perovskite RhLaO₃ by r²SCAN -> centroid of the occupied O p-projected density of states -3.95 eV
GeReO₄ in C2/m by r²SCAN -> centroid of the occupied O p-projected density of states -5.48 eV